With PBEsol + Boltzmann transport with a constant relaxation time, we obtain for YAlSi (Cmcm) (r2SCAN structure, axes a < c < b) (remark: the same calculation in r2SCAN missed its lab check on Hall coefficients for a constant mean free path; the mean Hall coefficient's sign depends on the scattering that is assumed; so anisotropic that a polycrystal's value can lie far from the mean) an ordinary Hall effect (OHE) coefficient in a weak a-axis magnetic field at 295 K (negative for electrons) of -3.19 ×10⁻¹⁰ m³/C, a weak-field ordinary Hall coefficient at 295 K with the magnetic field along the b axis of -3.32 ×10⁻¹⁰ m³/C, an ordinary Hall resistivity per unit field ρ$_{H}$/B at 295 K for weak B along c (negative for electron-like conduction) of 4.03 ×10⁻¹⁰ m³/C and a direction-averaged initial slope dρ_H/dB of the ordinary Hall resistivity at 295 K (negative if electron-like) of -0.829 ×10⁻¹⁰ m³/C.
With harmonic transition-state theory on rev-vdW-DF2, we obtain for Al(CH$_{3}$)$_{2}$(ads) → Al(CH$_{3}$)(ads) + CH$_{3}$(ads) on mixed-terminated (Al/Rh) RhAl(110) (remark: this method missed its lab check on barriers) a log10(k$_{f}$/s⁻¹) at 200 °C of 10.3, a log10(k$_{f}$/s⁻¹) at 300 °C of 10.7, a log10(k$_{f}$/s⁻¹) at 400 °C of 11.0 and a log10 of the reverse reaction rate per site in s⁻¹ at unit coverages and 300 °C of 7.9.
Calculations on the acid–base equilibrium [Ga(H$_{2}$O)$_{6}$]³⁺ ⇌ H⁺ + [Ga(OH)(H$_{2}$O)$_{5}$]²⁺ in aqueous medium with DLPNO-CCSD(T)/CBS//B3LYP-D4 plus ωB97M-V/SMD solvation with no outer waters and a literature proton hydration energy (remark: the same calculation in ωB97M-V/SMD missed its lab check; the method's mean absolute error on like measurements is 4.4 log units) yield a pKa (25 °C) of -3.9.
With harmonic transition-state theory on optB88-vdW//rev-vdW-DF2, we obtain for the reaction SiH3N(CH3)2* → N(CH3)2* + SiH3* on Si-terminated tetragonal MoSi2(112) precovered with 12.1 O per nm² (1.24 nm² surface supercell) (remark: the same calculation in rev-vdW-DF2 missed its lab check on clean surfaces' barriers; the surface itself rearranges; the layer has a lower arrangement that the search missed; may include a further rebuilding of the surface; may be too fast, as any rise to the separated fragments isn't counted) a log10(k$_{f}$/s⁻¹) at 200 °C of -0.6, a log10(k$_{f}$/s⁻¹) at 300 °C of 1.7 and a log10(k$_{f}$/s⁻¹) at 400 °C of 3.3.
With LAK on r2SCAN geometries, we obtain for an In atom (bonded to 5 O at 2.10 to 2.21 Å) in amorphous 5:1:3 indium-gallium-zinc oxide (defect-free, melt-quenched sample 2) (remark: such values missed their lab check, which had only other elements; a learned potential made the glass) an indium-115 quadrupolar coupling C_Q of -174 MHz.
With DFT-r2SCAN, we obtain for an In atom (bonded to 6 O; to 4 O without the defect; 2.56 Å from the defect) at interstitial H (charge -1; as a hydroxyl; nearest metals Zn at 2.5 Å, In at 2.6 Å, In at 2.6 Å, In at 3.0 Å and In at 3.3 Å) in amorphous 10:1:1 indium-gallium-zinc oxide (remark: not checked against measurements; a learned potential made the glass; it may ionize in a larger cell; metals trap two of the electrons, and in HSE06 such forms are almost never as stable as charge +1; without the cell's charged background, about 0.2 eV higher per unit of positive charge; with the core hole its sign may differ) an initial-state chemical shift of the In 1s binding energy from its mean in the defect-free film of -0.26 eV and an In 1s binding energy shift in the initial-state approximation, relative to the same atom without the defect of -0.17 eV.
Calculations on Co substituting for Si at the asymmetric 61.9° grain boundary (1 -5 5)/(-7 -1 1) (Σ17) in fluorite CoSi2 (energetically preferred among the arrangements tried, N$_{antisite}$/A = 7.93 nm⁻²) with RPBE (remark: not checked against measurements; a lower structure may exist) yield an average segregation energy per antisite atom relative to a substitutional site in bulk CoSi$_{2}$ (negative if bound) of -1.24 eV.
With r2SCAN with HSE06 band edges, we obtain for Ga replacing Zr (GaZr) in rhombohedral Pb$_{2}$ZrTiO$_{6}$ (R3m, No. 160) (remark: this method missed its lab check) a highest thermodynamically stable charge state of 1 e and a lowest value of q among the stable charge states of -1 e.
Calculations on gaseous Mo(MeCp) (name: (methylcyclopentadienyl)molybdenum) with ωB97M-V//ωB97X-D3(BJ) yield a molybdenum 5s content of the orbital containing the added electron in the relaxed negative ion of 73 %, a molybdenum 4d content of the orbital containing the added electron in the relaxed negative ion of 13 %, a fraction of the excess-electron orbital not spanned by the occupied free-atom shells at the anion equilibrium geometry of 9 % and an RMS radius of the excess-electron orbital in the relaxed anion of 2.4 Å.
With transition-state theory on rev-vdW-DF2//r2SCAN+rVV10, we obtain for the etch step (*O)3Si(OH) + HCOOH(g) → (*O)2Si(OCHO)(OH) + *OH (HCOOH breaking the Si-O back bond) on α-cristobalite SiO$_{2}$(101) surface with 4.9 single silanols/nm² (1.63 nm² supercell) (remark: r2SCAN+rVV10 missed its lab check on barriers) a log10 of the rate of passage through the TS in s⁻¹ per free site from the gas-phase reactant at 1 Torr and 250 °C of -7.9, a log10 of the rate of passage through the TS in s⁻¹ per free site from the gas-phase reactant at 1 Torr and 600 °C of -4.5, a common logarithm of the rate coefficient in s⁻¹ for crossing the barrier from the adsorbed state at 25 °C of -14.5, a common logarithm of the rate coefficient in s⁻¹ for crossing the barrier from the adsorbed state at 250 °C of -3.2 and a common logarithm of the rate coefficient in s⁻¹ for crossing the barrier from the adsorbed state at 600 °C of 2.9.
With DFT-r2SCAN, we obtain for a Ga atom (bonded to 4 O at 1.81 to 1.91 Å) in In-Ga-O in the amorphous phase (In:Ga at. ratio 3:1) (defect-free, melt-quenched sample 1) (remark: such values missed their lab check; a learned potential made the glass) a ⁷¹Ga quadrupolar coupling constant C_Q of -14.1 MHz and an electric field gradient asymmetry parameter of 0.60.
Calculations on an O atom (bonded to 2 In, 1 Ga and 1 Zn; 2.54 Å from the defect) at an O vacancy holding one H (charge -1; as H on metal; the missing O was bonded to 1 In, 1 Ga and 2 Zn; nearest metals Zn at 1.6 Å, In at 2.0 Å, In at 2.2 Å, Zn at 2.3 Å and Ga at 3.0 Å) in amorphous In-Ga-Zn oxide (In:Ga:Zn = 4:2:3) with HSE06 on r2SCAN geometries (remark: such values missed their lab check; a learned potential made the glass; it may ionize in a larger cell; metals trap two of the electrons, and in HSE06 such forms are almost never as stable as charge +1) yield a C_Q(¹⁷O) of 2.62 MHz.
Calculations on polar orthorhombic (Pca21) Hf0.5Zr0.5O2 with Sn on 6.25% of the cation sites ((001) film at +2% biaxial strain, one quasi-random Hf15Zr15Sn2O64 cell) with r2SCAN+rVV10 (remark: not checked against measurements) yield a ⟨ε^S⟩, static relative permittivity of 25.0, an ε$_{zz}$^S (static, z along the film normal) of 26.5, a mean electronic dielectric constant of 4.86, a low-frequency dielectric constant along [100], the long axis, at constant strain of 20.2, a clamped static relative permittivity along b of 28.3 and a polar-axis (c) static dielectric constant, strain-clamped of 26.5.
Calculations on the asymmetrical tilt grain boundary Σ3 (22-1)/(001), rotation axis [1-10], in fcc Al with LAK + Landauer transport (remark: the same calculation in r2SCAN missed its lab check) yield a resistance-area product of 0.243 fΩ m², a mean probability of electron backscattering into the (22-1) grain for incidence from that grain of 22.7 %, a mean probability of electron backscattering into the (001) grain for incidence from that grain of 27.9 % and a Landauer–Büttiker conductance per unit area of 1.041 ×10¹⁵ S/m².
Calculations on interstitial Ni in 4H-SiC (P63mc) (4H polytype, charge +2, spin 1, about C3v symmetry, nucleus: C with 4 Si at 1.91 to 1.98 Å and 1 Ni at 2.09 Å, 2.09 Å from the atom with the most spin, mean of 3 alike) with r2SCAN on HSE06 geometries yield a spin density integrated over the atom's Voronoi cell of 0.058 electrons.
With RPBE on rescaled PBEsol geometries, we obtain for the step along [1-10] on the (110) surface of Mo (Im-3m) (unreconstructed, one layer high, from the vicinal (9 9 -2) surface with terraces 14.1 Å wide) (remark: such dipoles came out smaller than the few measured ones) a step dipole moment per repeat unit (positive when it reduces the work function) of 0.337 D.
Calculations on an F atom (in ClF; bonded to Cl) of reacted ClF3 (split into ClF2 (on Ru) and F (on Ru)) on 1 ML H(fcc)/Ru(0001) (coverage 0.99 × 10¹⁴ cm⁻²) with r2SCAN+rVV10 (remark: other products may be lower) yield an internuclear distance of the fluorine-chlorine bond of 1.72 Å and a vertical offset Δz from the highest non-H atom of the pre-adsorption surface of 3.1 Å.
Calculations on the gas-phase reaction Sc(Me-amd)Cp2 → Sc(Me-amd)Cp + Cp (Me-amd: N,N'-dimethylacetamidinate) with RPBE//PBE0-D3(BJ) (remark: not checked against measurements) yield an enthalpy change for the reaction at 298 K of 315.6 kJ mol⁻¹.
Calculations on the aqueous conversion of [Cu(C2O4)(H2O)]⁻ (distorted T-shaped, singlet, ligand bound by 2 carboxyl O) to [Cu(C2O4)(H2O)2]⁻ (T-shaped, singlet, ligand bound by 1 carboxyl O) (balanced by liquid water; ligand, in any protonation state: oxalate) with ωB97M-V/SMD//B3LYP-D4 with no outer waters (remark: not checked against measurements) yield a standard ΔG at 25 °C of 24.4 kJ mol⁻¹.
With PBEsol on rescaled r2SCAN geometries, we obtain for a free-standing 0.84 nm thick (110) film of RuAl (Pm-3m) (4 atomic layers) (remark: this method missed its lab check on elements' work functions) a workfunction ϕ of 4.79 eV.
With ωB97M-V//ωB97X-D3(BJ), we obtain for the SiH$_{3}$I···AlH$_{2}$I product complex formed by gas-phase ligand exchange between SiH$_{2}$I$_{2}$ and AlH$_{3}$ (in the singlet electronic state) (remark: not checked against measurements) an enthalpy minus the summed enthalpies of the isolated reactants, all at 298 K of -111.5 kJ mol⁻¹.
With r2SCAN + T-matrix and Boltzmann transport, we obtain for Ti at an interstitial site (Ti$_{i}$) in cubic diamond (C) (zero net charge) (remark: this method missed its lab check) a defect density threshold for 10% suppression of κ$_{ph}$ at T = 300 K of 1.1e+18 cm^-3 and a defect density threshold for 50% suppression of κ$_{ph}$ at T = 300 K of 1.4e+19 cm^-3.
With HSE06 on r2SCAN+rVV10 geometries, we obtain for centrosymmetric orthorhombic (Pbcn) Hf$_{0.5}$Zr$_{0.5}$O$_{2}$ with Te dopants on 6.25% of the metal sites (zero pressure, one Hf$_{15}$Zr$_{15}$Te$_{2}$O$_{64}$ SQS) (remark: not checked against measurements) an energy above the polar orthorhombic phase (Pca2_1) of 31.6 meV per formula unit.
Calculations on an O atom (in C5HF6O2, which has no bond to the surface; bonded to C; accepting an H bond from O; one of 2 alike) of reacted hexafluoroacetylacetone (enol) (split into C5HF6O2 (with no bond to the surface) and H (on N)) on amorphous Si2N2O with 1.7 NH2, 3.4 OH and 3.4 NH per nm² (coverage 0.85 × 10¹⁴ cm⁻²) with r2SCAN ΔSCF on r2SCAN+rVV10 geometries (remark: not checked against measurements; one small patch, and a learned potential made the glass; the surface is metastable, as it has a lower form; other products may be lower) yield a core-level O 1s binding-energy shift (relative to O bonded to C in gaseous Hhfac) of -2.94 eV, an initial-state part of the O 1s shift (relative to O bonded to C in gaseous Hhfac) of -1.84 eV and a final-state (screening) part of the O 1s shift (relative to O bonded to C in gaseous Hhfac) of -1.10 eV.
With HSE06 on r2SCAN geometries, we obtain for an In atom (bonded to 5 O; 2.11 Å from the defect) at an O vacancy (charge +2; the missing O was bonded to 2 In and 1 Zn; nearest metals In at 2.0 Å, In at 2.1 Å, Zn at 2.8 Å, Zn at 3.5 Å and Ga at 3.6 Å) in am-InGaZnO$_{4}$ (remark: such values missed their lab check, which had only other elements; a learned potential made the glass; includes a lasting rearrangement of the glass) an indium-115 quadrupolar coupling C_Q of 281 MHz.
Calculations on an O atom (bonded to 1 In, 1 Ga and 1 Zn; 2.76 Å from the defect) at an O vacancy holding two H (charge +2; as one H on metal and a hydroxyl; the missing O was bonded to 2 In, 1 Ga and 1 Zn; nearest metals Zn at 2.0 Å, Ga at 2.1 Å, In at 2.5 Å, In at 2.9 Å and Ga at 3.2 Å) in amorphous 1:2:1 indium-gallium-zinc oxide with DFT-r2SCAN (remark: such values missed their lab check; a learned potential made the glass) yield a C_Q(¹⁷O) of 4.31 MHz and an electric field gradient asymmetry parameter of 0.45.
Calculations on m-phase ZrO$_{2}$ (P21/c), Ca dopant at 3.12% of cation sites, O vacancies at 1.56% (charge-compensating) and 1.56% (uncompensated) of O sites (zero pressure, one Zr$_{31}$CaO$_{62}$ SQS) with DFT-HSE06 (remark: not checked against measurements) yield a ⟨ε^S⟩, static relative permittivity of 19.2, a mean electronic dielectric constant of 4.62, a smallest principal component of the clamped static dielectric tensor of 16.3, a median principal value of the static relative permittivity tensor, constant strain of 19.9 and a largest principal static dielectric constant at fixed strain of 21.3.
With HSE06+rVV10 on r2SCAN+rVV10 geometries, we obtain for single Cr atom on freestanding monolayer 1H-WSe$_{2}$ with an O_Se substitutional defect in the upper face (remark: the same calculation in r2SCAN+rVV10 missed its lab check) a −ΔE$_{ads}$ at the most stable site, relative to the free atom of 0.93 eV, a ΔE$_{TS}$ for atom permeation, referenced to the gas-phase atom of 2.04 eV, a lowest-energy-site energy with respect to an adatom on the pristine monolayer of -0.18 eV and a transition-state energy for passing through the sheet, relative to an adatom on the pristine sheet of 2.79 eV.
Calculations on a neutral Be atom interacting with a neutral La atom in vacuum (lowest-energy electronic solution found, classical scattering integral over the repulsive part of the pair potential, La impact on Be at rest, energy as E$_{lab}$) with scalar-relativistic r2SCAN (remark: not checked against measurements) yield a stopping cross section due to elastic nuclear collisions at 1641 eV of 512 eV Å², a stopping cross section due to elastic nuclear collisions at 4924 eV of 809 eV Å², a stopping cross section due to elastic nuclear collisions at 16413 eV of 1200 eV Å² and a stopping cross section due to elastic nuclear collisions at 49239 eV of 1480 eV Å².
Calculations on the reaction O-H* + MoO2Cl2 → O-MoO2Cl* + HCl at a full inhibitor layer of methanethiol (bound by MeSH + OH* → CH3S* + H2O; 4.5 per nm²) on non-crystalline Al$_{2}$O$_{3}$ with 7.2 surface OH groups per square nanometer (1.11 nm² surface unit cell) with r2SCAN+rVV10 (remark: one patch of a glass that a learned potential made; the slab has a lower form) yield a H–Cl distance between the reacting atoms in the transition state of 1.60 Å, a Mo–O distance between the reacting atoms in the transition state of 1.95 Å, an O–H distance between the reacting atoms in the transition state of 1.16 Å and a Mo–Cl distance between the reacting atoms in the transition state of 3.21 Å.
With DFT-r2SCAN, we obtain for a Ge–vacancy defect pair (GeSi–VN) in β-Si$_{3}$N$_{4}$ (at the N site with 3 Si neighbors (average distance 1.73 Å), spin moment 0 μB in the +1 charge state and 1 μB in the 0 charge state, with the +1 charge state in a metastable structure) (remark: such values missed their lab check) a Franck–Condon shift d$_{FC}$ in charge state +1, from the geometry of charge state 0 of 0.94 eV, a dimensionless Huang–Rhys coupling constant S for the defect relaxing in charge state +1 from its charge 0 geometry of 22, a 1D effective phonon energy ħΩ, charge +1, +1/0 CCD of 36 meV, a Franck–Condon shift d$_{FC}$ in charge state 0, from the geometry of charge state +1 of 0.97 eV, a dimensionless Huang–Rhys coupling constant S for the defect relaxing in charge state 0 from its charge +1 geometry of 21 and a 1D effective phonon energy ħΩ, charge 0, +1/0 CCD of 38 meV.
Calculations on polar orthorhombic (Pca21) ZrO2 with Sc on 6.25% of the cation sites, compensating vacancies on 1.56% of the O sites and uncompensated vacancies on 1.56% of the O sites (stress-free, one quasi-random Zr30Sc2O62 cell, uniform polarization reversal with oxygen crossing the cation planes, through Pbcm) with DFT-r2SCAN (remark: not checked against measurements) yield a polarization reversal barrier of 142.4 meV per formula unit, a relative energy of the reversed state (initial state = 0, dopants not redistributed) of 10.5 meV per formula unit and a P$_{sp}$ (half the switching charge along c) of 67.7 μC/cm².